First-principles data

[HSE06 (relaxed in HSE06)] amorphous indium aluminum zinc oxide (In:Al:Zn = 3:1:2 in atomic ratio) with interstitial hydrogen, model 3 (154 atoms/cell) (remark: a learned potential made the glass; the activation energy is too high, to judge by measurements on In-Ga-Zn oxides): percolation barrier for migration, referenced to the deepest site, charge +1 = 1.56 eV
[r²SCAN] HfN in Fm-3m, (111) surface, 15.7 Å slab, with a stepped cut in a cell of 3.20 × 5.54 Å, for the outermost N atom (remark: r2SCAN probably overstates the clean faces' magnetism): Bader charge = -1.60 e, shortest nitrogen-hafnium distance = 2.016 Å
[optB86b-vdW on r²SCAN geometries] NiSi2 in Fm-3m, Sc migration by the vacancy mechanism, starting from Sc on Ni's site and a vacancy of Ni, whose lowest pair has Sc moved to Si's site (remark: not checked against measurements; the host rearranges differently round the pair and the lone vacancy): solute–vacancy binding energy (positive = attractive) = 1.68 eV
[HSE06 at r²SCAN's lattice] hexagonal La2O3 in P-3m1, defect pair of a nitrogen substitutional on oxygen and the oxygen vacancy, q = -1, 4- and 6-fold O sites, Cs symmetry: mean N–La distance (defect N to 4 La neighbours) = 2.340 Å
[ωB97M-V//ωB97X-D3(BJ)] gas-phase ion-pair formation e⁻ + CoCp(CO)(CNMe) → Co(CO)(CNMe)⁺ + Cp⁻ + e⁻, CNMe: methyl isocyanide (remark: not checked against measurements): 0 K thermochemical threshold energy = 6.99 eV
[DD-PBE0 on HSE06 geometries] GaN, niobium substitutional on gallium, charge +1, spin 1/2, about C1 symmetry, nucleus: Ga with 4 N at 1.92 to 1.97 Å, 3.24 Å from the atom with the most spin (remark: the isotropic part lacks core polarization): gallium-69 contact hyperfine constant = 87.1 MHz, axial hyperfine coupling constant b of ⁶⁹Ga (with A∥ = a + 2b) = 3.93 MHz
[LAK ΔSCF on r²SCAN geometries] amorphous In-Zn-O with In:Zn = 5:1, metal atom (of those within 4 Å) whose 1s level changes most at an O vacancy (charge +2) (remark: not checked against measurements; a learned potential made the glass; some sites include a lasting rearrangement of the glass): 1σ spread of the Zn 2p core-level binding-energy shift over 6 sites where that atom is Zn = 0.22 eV
[transition-state theory on HSE06-D3(BJ)//r²SCAN+rVV10] bare germanium (001) wafer surface, 2×1 reconstructed, reaction Bi (second layer) + Ge (top layer) → Bi (top layer) + Ge (second layer) (direct exchange between the top two layers; the two bonded atoms swap places directly, with no adatom or vacancy to help), 2.56 nm² simulation cell (remark: not checked against measurements; its electronic state is in doubt; may be too high, as neighbouring dimers tilt alike at a saddle): log10 of k in 1/s for the activated step at a temperature of 300 °C = 4.6, log10 of k in 1/s for the activated step at a temperature of 400 °C = 5.8, log10 of k in 1/s for the activated step at a temperature of 500 °C = 6.8
[rev-vdW-DF2 on r²SCAN+rVV10 geometries] amorphous TiO2 network, reaction Ti-O + CH3OH → Ti-OCH3 + H-O of one molecule with one Ti-O bond, one representative bond, d(Ti–O) = 1.95 Å, forming ∠Ti–O–Ti = 107° and 135°, attacked Ti bound to 6 O, leaving O to 3 Ti (remark: barely checked against measurements; a learned potential made the glass; other bonds change too; probably about 0.2 eV too low, to judge by coupled cluster on molecules; the search is unsure in glasses with a metal; the attacked bond doesn't fully break; a higher saddle may lie on the way): ETS (vs. free gas + empty glass) = 3.87 eV
[r²SCAN] monoclinic ZrO2 in P21/c, defect pair of a germanium substitutional on zirconium and a strontium substitutional on zirconium, minimum-energy configuration at every charge state (remark: the pair may not be bound; not checked against measurements): relaxation volume in charge state -4 with the Fermi level at the valence band maximum = 26.6 Å³, trace of the relaxation volume tensor for q = -4, EF at the CBM = 26.2 Å³, change in formation energy per unit tensile biaxial strain in the (001) plane for charge state -4 with the Fermi level at the valence band maximum = -491 meV/%, strain sensitivity of the charged-state formation energy at the VBM, q = -4, uniaxial tensile stress along [100], signed per unit tensile strain = -277 meV/%
[RPBE on rescaled r²SCAN geometries] Mo in Im-3m, pair of carbon and nitrogen interstitials, 108-site cell, pair separation 3.11 Å, 2 common host neighbours, C with 6 and N with 6 Mo neighbours (remark: not checked against measurements; the interaction reaches far, so further shells and periodic images may matter): binding energy Eb (positive values indicate an attractive interaction) = 0.276 eV
[r²SCAN] MoP in P-6m2, vacancy-assisted indium migration, substitutional on the Mo site, paired with V_Mo (remark: not checked against measurements; a structure wasn't relaxed in its final electronic state): solute–vacancy binding energy (positive = attractive) = 0.39 eV
[PBEsol (partly with r²SCAN force constants) + T-matrix and Boltzmann transport] C in Fd-3m, Ca on C's site, neutral, 1e20 defects/cm³ (remark: the same calculation in r2SCAN missed its lab check; rough, as its electronic state depends on the k-points; the force constants are rough; sensitive to a small gap between the defect's levels): average mass-only phonon-defect scattering rate at 4 THz = 0.29 ns⁻¹, average mass-only phonon-defect scattering rate at 6 THz = 1.9 ns⁻¹, average mass-only phonon-defect scattering rate at 8 THz = 9.0 ns⁻¹, average mass-only phonon-defect scattering rate at 12 THz = 170 ns⁻¹, average mass-only phonon-defect scattering rate at 16 THz = 110 ns⁻¹, average mass-only phonon-defect scattering rate at 24 THz = 71 ns⁻¹
[HSE06-D3(BJ)//r²SCAN+rVV10] (0001) face of beta-Si3N4 bearing 6.0 fluorine atoms and 6.0 NH per square nanometer, ligand transfer F* + SiCl2(CH3)2 → Cl* + SiFCl(CH3)2, which hands Cl to a top Si atom (originally bonded to 3 N and 1 F), in-plane supercell area: 1.50 nm2 (remark: r2SCAN+rVV10 missed its lab check on barriers): activation energy from the adsorbed state = 2.22 eV, transition-state energy vs. reactants at infinite separation = 1.73 eV, reverse activation barrier relative to the adsorbed products = 2.17 eV, highest overall barrier between any state and a later state, with the desorption step counted = 2.22 eV
[rev-vdW-DF2] bare CoSi2(111), ending in a Si-Co-Si trilayer, ordered monolayer of the thiol C10H5F17S (R-SH → RS* + ½ H2, R = 1H,1H,2H,2H-perfluorodecyl), Γ = 2.73 molecules nm⁻², 1/cell (remark: this kind of calculation missed its lab check; such tilts were far too large): chain tilt with respect to the substrate normal = 46 degrees
[PW6B95-D3(BJ)//ωB97X-D3(BJ)] vapor-phase conversion of TaH2(CH3)Cl2 and SiH4 into TaH3Cl2 and SiH3CH3 by exchange of ligands (remark: not checked against measurements): enthalpy of reaction at 298 K = 2.5 kJ/mol
[ωB97M-V//ωB97X-D3(BJ)] gas-phase reaction Ti(CH3CH(CH3)O)4 + HCOOH → Ti(CH3CH(CH3)O)3(HCOO) + CH3CH(CH3)OH: Eckart κ(T) for the highest transition state at T = 100 °C = 1, Eckart κ(T) for the highest transition state at T = 200 °C = 1, Eckart κ(T) for the highest transition state at T = 300 °C = 1, Eckart κ(T) for the highest transition state at T = 400 °C = 1
[r²SCAN] theta-Al2O3 in C2/m, N on O's site next to a vacancy of O, in the lowest form on its migration path (remark: a rival form or path lies close; not checked against measurements): relaxation volume in charge state -1 with the Fermi level at the valence band maximum = 1.7 Å³, trace of the relaxation volume tensor for q = -1, EF at the CBM = -5.5 Å³
[LAK on r²SCAN geometries] amorphous In-Ga-O with In:Ga = 1:2, Ga atom (bonded to 4 O; 3.89 Å from the defect) at an O vacancy (charge 0; the missing O was bonded to 1 In and 2 Ga; nearest metals Ga at 1.5 Å, In at 1.5 Å, Ga at 2.5 Å, Ga at 3.3 Å and In at 3.4 Å) (remark: such values missed their lab check; a learned potential made the glass): nuclear quadrupole coupling constant C_Q of ⁷¹Ga = -13.8 MHz
[HSE] alpha-quartz SiO2 in P3221, defect pair of a magnesium substitutional on silicon and potassium at an interstitial site, charge 0, spin 1/2, about C1 symmetry, nucleus: O with 2 Si at 1.64 to 1.66 Å and 1 K at 2.77 Å, 5.01 Å from the atom with the most spin (remark: HSE06, which gave the structure, may spread the hole too far): Np↑ − Np↓ in the atom's PAW sphere = 0.008 electrons
[rev-vdW-DF2] reaction TaF5* → TaF4* + F* on Al-terminated Al3Ta(110) precovered with 5.0 C2H5 per nm², periodic surface cell of 1.4 square nanometres (remark: this method missed its lab check on clean surfaces' barriers; the layer rearranges into a higher form than its reference, and a lower one may exist): Ea from the adsorbed reactant = 0.16 eV, transition-state level on the energy profile, with the gas-phase reactant as zero = -0.53 eV, TS energy shift, covered minus clean surface, gas-referenced = 1.57 eV
[HSE06 ΔSCF on r²SCAN+rVV10 geometries] HfO2(001) (monoclinic, aminated, 3.8 bridging NH2 + 3.8 bridging OH per nm²), surface Hf atom (bonded to 6 O, and to O of the adsorbate; 1.6 Å below the adsorbate-free surface's top heavy atom) beside reacted CO2 (turned into CH2NO2 (with NH2 from the slab, on Hf)), coverage = 0.95/nm2 (remark: its lab check passed, but had no case like this; the surface is metastable, as it has a lower form; other products may be lower; less sure for a transition metal in a compound): binding energy offset of the hafnium 4f7/2 photoemission peak from the substrate's own peak = 0.30 eV
[HISS + one-dimensional multiphonon theory with HSE06 coupling] BN in F-43m, chromium substitutional on boron, total magnetization (μB): 3 for q = 0, 4 for q = -1 (remark: such values missed their lab check badly, and real capture can be far faster): direct multiphonon-emission cross section for conduction-band electron capture at room temperature, q = 0 = 6.1e-19 cm²
[scalar-relativistic r²SCAN] isolated Lu⁰–Re⁰ atom pair, lowest potential curve found, separated-atom asymptote set to zero (remark: not checked against measurements; lacks spin-orbit coupling, which matters here): interaction potential at an internuclear distance of 1.1 Å = 152.4 eV, interaction potential at an internuclear distance of 1.2 Å = 91.53 eV, interaction potential at an internuclear distance of 1.3 Å = 54.69 eV, interaction potential at an internuclear distance of 1.4 Å = 32.15 eV, interaction potential at an internuclear distance of 1.5 Å = 18.43 eV, interaction potential at an internuclear distance of 1.6 Å = 10.29 eV